1. the aqueous cleavage of the Ge-Ge bond of Ge(GeH3)2(OH)-GeH3 (a cluster model of germanium) by HF, 3 further explicit waters, etchant at 1 mol/L, direct path with no adduct: ωB97M-V/C-PCM//B3LYP-D4 (remark: this method missed its lab check; ωB97M-V's barriers for Ge and SiGe are far above those from measured etch rates) ΔG‡ at 25 °C (maximum rise in G from the reactants or any prior minimum) 152.6 kJ/mol, log10 of the pseudo-first-order Eyring rate constant per bond in s⁻¹ at 25 °C and 1 mol/L etchant -13.9
2. the aqueous cleavage of the In-Sb bond of InCl2(H2O)-SbH2 (a cluster model of InSb) by HBr, 3 further explicit waters, etchant at 1 mol/L, its parts already together, an alternative to the lowest path found, a path on which the metal first binds the new group: ωB97M-V/SMD//B3LYP-D4 (remark: this method missed its lab check; the metal has fewer neighbors than in many solids, so may react far more easily than its film; the metal may hold too few waters; ωB97M-V's barriers on metals are below measured ones) ΔG‡ at 25 °C (maximum rise in G from the reactants or any prior minimum) 97.5 kJ/mol
3. the aqueous cleavage of the Si-O bond of Si(OH)3-OSi(OH)3 (a cluster model of SiO2) by water (helped by H3PO4), 3 further explicit waters, etchant at 1 mol/L, an alternative to the lowest path found, associative path: PBE0-D3(BJ)/SMD//B3LYP-D4 (remark: this method missed its lab check) ΔG‡ at 25 °C (maximum rise in G from the reactants or any prior minimum) 96.5 kJ/mol
4. aqueous cleavage of the Si-O bond of Si(OH)2-O in the ring Si(OH)2O(SiH2O)3 (a cluster model of SiO2) by water (helped by H3PO4), 3 further explicit waters, etchant at 1 mol/L, an alternative to the lowest path found, associative path: PBE0-D3(BJ)/SMD//B3LYP-D4 (remark: this method missed its lab check) ΔG‡ at 25 °C (maximum rise in G from the reactants or any prior minimum) 86.7 kJ/mol
5. OH⁻-mediated In–N bond scission in the InN model cluster InCl2(H2O)-NH2 in water, 3 further explicit waters, etchant at 1 mol/L, hydrolysis: PBE0-D3(BJ)/SMD//B3LYP-D4 (remark: this method missed its lab check; the metal has fewer neighbors than in many solids, so may react far more easily than its film; the metal may hold too few waters; ωB97M-V's barriers on metals are below measured ones) ΔG‡ at 25 °C (maximum rise in G from the reactants or any prior minimum) 39.1 kJ/mol, log10 of the pseudo-first-order Eyring rate constant per bond in s⁻¹ at 25 °C and 1 mol/L etchant 5.9
6. Si–O hydrolysis (cluster: Si(OSiH3)(OH)2-OSiH3, model for: SiO2, reagent and solvent: water), 3 further explicit waters, in pure water, associative path: LC-ωPBE-D3(BJ)/SMD//B3LYP-D4 (remark: this method missed its lab check) ΔG‡ at 25 °C (maximum rise in G from the reactants or any prior minimum) 89.9 kJ/mol, base-10 logarithm of the per-bond Eyring rate (s⁻¹) in neat water at 25 °C -2.9
7. aqueous Si-N scission with F⁻ as the etching species (Si(OH)3-NHCH3 cluster for SiCN), 3 further explicit waters, etchant at 1 mol/L, an alternative to the lowest path found, associative path: ωB97M-V/C-PCM//B3LYP-D4 (remark: this method missed its lab check; ωB97M-V's Si-N barriers are far below those from measured etch rates) ΔG‡ at 25 °C (maximum rise in G from the reactants or any prior minimum) 57.4 kJ/mol
8. aqueous cleavage of the Si-O bond of SiF3-OH by OH⁻, 3 further explicit waters, etchant at 1 mol/L, associative path: r²SCAN-D4/SMD//B3LYP-D4 (remark: this method missed its lab check) ΔG‡ at 25 °C (maximum rise in G from the reactants or any prior minimum) 55.1 kJ/mol, log10 of the pseudo-first-order Eyring rate constant per bond in s⁻¹ at 25 °C and 1 mol/L etchant 3.1
9. aqueous reaction Si(NH2)2(OH)-NHSiH3 + HF + HCl (Si–N cleavage, silicon nitride cluster model), 3 further explicit waters, etchant at 1 mol/L, its parts already together, associative path: PBE0-D3(BJ)/SMD//B3LYP-D4 (remark: this method missed its lab check; probably overstates the barrier, as another protonated group would leave first; ωB97M-V's Si-N barriers are far below those from measured etch rates) ΔG‡ at 25 °C (maximum rise in G from the reactants or any prior minimum) 39.8 kJ/mol, log10 k (Eyring, per bond, k in s⁻¹, 25 °C, 1 M preassociated etchant) 5.8
10. OH⁻-mediated Ge–Si bond scission in the SiGe model cluster GeH2(OH)-SiH3 in water, 3 further explicit waters, etchant at 1 mol/L, associative path: LC-ωPBE-D3(BJ)/SMD//B3LYP-D4 (remark: this method missed its lab check; ωB97M-V's barriers for Ge and SiGe are far above those from measured etch rates) ΔG‡ at 25 °C (maximum rise in G from the reactants or any prior minimum) 105.4 kJ/mol, log10 of the pseudo-first-order Eyring rate constant per bond in s⁻¹ at 25 °C and 1 mol/L etchant -5.7
11. oxidation of the Si-Si bond in the silicon cluster model Si(SiH3)2(OH)-SiH3 by Br2 in aqueous solution, 3 further explicit waters, etchant at 1 mol/L, one-step oxidation: ωB97M-V/SMD//B3LYP-D4 (remark: this method missed its lab check) ΔG‡ at 25 °C (maximum rise in G from the reactants or any prior minimum) 79.9 kJ/mol, log10 of the pseudo-first-order Eyring rate constant per bond in s⁻¹ at 25 °C and 1 mol/L etchant -1.2, base-10 logarithm of the second-order rate constant per bond in L/(mol·s) from the Eyring equation at 25 °C and infinite dilution -1.2
12. H3PO4-induced Si–N bond breaking in water at the SiH-NH vertex of a Si4(NH)6 cage that represents silicon nitride and carries H at its remaining vertices, 3 further explicit waters, etchant at 1 mol/L, direct path with no adduct: PBE0-D3(BJ)/SMD//B3LYP-D4 (remark: this method missed its lab check; ωB97M-V's Si-N barriers are far below those from measured etch rates) ΔG‡ at 25 °C (maximum rise in G from the reactants or any prior minimum) 14.2 kJ/mol, log10 of the pseudo-first-order Eyring rate constant per bond in s⁻¹ at 25 °C and 1 mol/L etchant 10.3
13. reaction Ge(SiH3)F2-H + F⁻ (Ge-H cleavage, aqueous, SiGe cluster model), 3 further explicit waters, etchant at 1 mol/L, an alternative to the lowest path found, associative path: ωB97M-V/SMD//B3LYP-D4 (remark: this method missed its lab check; rough, as a constrained structure stands in for a saddle; ωB97M-V's barriers for Ge and SiGe are far above those from measured etch rates) ΔG‡ at 25 °C (maximum rise in G from the reactants or any prior minimum) 142.2 kJ/mol
14. H3O⁺-assisted cleavage of the Si–O bond by H3PO4 in water for the SiF3-OSi(OH)3 cluster model of SiO2, 3 further explicit waters, etchant at 1 mol/L, its parts already together, an alternative to the lowest path found, associative path: LC-ωPBE-D3(BJ)/SMD//B3LYP-D4 (remark: this method missed its lab check) ΔG‡ at 25 °C (maximum rise in G from the reactants or any prior minimum) 50.9 kJ/mol
15. the aqueous cleavage of the Si-O bond of Si(OH)3-OSi(OH)3 (a cluster model of SiO2) by HF with H3O⁺, 3 further explicit waters, etchant at 1 mol/L, its parts already together, associative path: r²SCAN-D4/SMD//B3LYP-D4 (remark: this method missed its lab check) ΔG‡ at 25 °C (maximum rise in G from the reactants or any prior minimum) 52.3 kJ/mol, log10 k (Eyring, per bond, k in s⁻¹, 25 °C, 1 M preassociated etchant) 3.6
16. H3O⁺-assisted Si–Ge bond oxidation by H2O2 in aqueous solution for the Si(GeH3)(OH)2-GeH3 cluster model of SiGe, 3 further explicit waters, etchant at 1 mol/L, its parts already together, multistep oxidation: ωB97M-V/SMD//B3LYP-D4 (remark: this method missed its lab check; ωB97M-V's barriers for Ge and SiGe are far above those from measured etch rates) ΔG‡ at 25 °C (maximum rise in G from the reactants or any prior minimum) 79.9 kJ/mol, log10 k (Eyring, per bond, k in s⁻¹, 25 °C, 1 M preassociated etchant) -1.2
17. Si–N bond-breaking reaction between H2F3⁻ and a cluster mimicking silicon nitride (Si(NHSiH3)2(OH)-NHSiH3) under aqueous conditions, 3 further explicit waters, etchant at 1 mol/L, an alternative to the lowest path found, associative path: ωB97M-V/C-PCM//B3LYP-D4 (remark: this method missed its lab check; ωB97M-V's Si-N barriers are far below those from measured etch rates) ΔG‡ at 25 °C (maximum rise in G from the reactants or any prior minimum) 57.8 kJ/mol
18. the aqueous cleavage of the Si-C bond of Si(OH)F2-CH2SiH3 (a cluster model of SiC or SiCO) by water, 3 further explicit waters, in pure water, associative path: ωB97M-V/SMD//B3LYP-D4 (remark: this method missed its lab check) ΔG‡ at 25 °C (maximum rise in G from the reactants or any prior minimum) 160.2 kJ/mol, base-10 logarithm of the per-bond Eyring rate (s⁻¹) in neat water at 25 °C -15.3
19. the aqueous cleavage of the Si-F bond of Si(OH)3-F by water, 3 further explicit waters, in pure water, an alternative to the lowest path found, associative path: DLPNO-CCSD(T)/CBS//B3LYP-D4 plus ωB97M-V/SMD solvation (remark: this method missed its lab check) ΔG‡ at 25 °C (maximum rise in G from the reactants or any prior minimum) 90.0 kJ/mol
20. oxidation of the Si-Si bond in the silicon cluster model Si(OH)3-SiH3 by HOCl in aqueous solution, 3 further explicit waters, etchant at 1 mol/L, an alternative to the lowest path found, multistep oxidation: PBE0-D3(BJ)/SMD//B3LYP-D4 (remark: this method missed its lab check) ΔG‡ at 25 °C (maximum rise in G from the reactants or any prior minimum) 68.1 kJ/mol
21. the aqueous cleavage of the Ge-Si bond of GeH2(OH)-SiH3 (a cluster model of SiGe) by F⁻, 3 further explicit waters, etchant at 1 mol/L, associative path: ωB97M-V/C-PCM//B3LYP-D4 (remark: this method missed its lab check; ωB97M-V's barriers for Ge and SiGe are far above those from measured etch rates) ΔG‡ at 25 °C (maximum rise in G from the reactants or any prior minimum) 126.5 kJ/mol, log10 of the pseudo-first-order Eyring rate constant per bond in s⁻¹ at 25 °C and 1 mol/L etchant -9.4
22. Y–O scission reaction between H3PO4 and a water-solvated yttrium silicate cluster (Y(OH)2(H2O)-OSi(OH)3), 3 further explicit waters, etchant at 1 mol/L, an alternative to the lowest path found, a path on which the metal first binds the new group: PBE0-D3(BJ)/SMD//B3LYP-D4 (remark: this method missed its lab check; the metal has fewer neighbors than in many solids, so may react far more easily than its film; the metal may hold too few waters; ωB97M-V's barriers on metals are below measured ones; forms with a further bridge, which can be much lower, were left out) ΔG‡ at 25 °C (maximum rise in G from the reactants or any prior minimum) 48.5 kJ/mol
23. aqueous Si-H bond oxidation with AcOOH as the oxidant in the Si(SiH3)(SnH3)(OH)-H cluster used to model SiGeSn, 3 further explicit waters, etchant at 1 mol/L, multistep oxidation: PBE0-D3(BJ)/SMD//B3LYP-D4 (remark: this method missed its lab check) ΔG‡ at 25 °C (maximum rise in G from the reactants or any prior minimum) 92.4 kJ/mol, log10 of the pseudo-first-order Eyring rate constant per bond in s⁻¹ at 25 °C and 1 mol/L etchant -3.4
24. Si–N bond-breaking reaction between OH⁻ and a cluster mimicking silicon nitride (Si(OH)3-NHSi(OH)3) under aqueous conditions, 3 further explicit waters, etchant at 1 mol/L, associative path: ωB97M-V/SMD//B3LYP-D4 (remark: this method missed its lab check; ωB97M-V's Si-N barriers are far below those from measured etch rates) ΔG‡ at 25 °C (maximum rise in G from the reactants or any prior minimum) 47.5 kJ/mol, log10 of the pseudo-first-order Eyring rate constant per bond in s⁻¹ at 25 °C and 1 mol/L etchant 4.5, base-10 logarithm of the second-order rate constant per bond in L/(mol·s) from the Eyring equation at 25 °C and infinite dilution 7.2